DFT results

Task: estimate the HSE06 on r2SCAN geometries result for a Zn atom (bonded to 4 O at 1.92 to 2.39 Å) in non-crystalline InGaZnO4 formed by cooling at 3 kelvin per picosecond (quenched sample no. 1, free of defects) (remark: such values missed their lab check; a learned potential made the glass).
Answer: ⁶⁷Zn quadrupolar coupling constant C_Q 37.3 MHz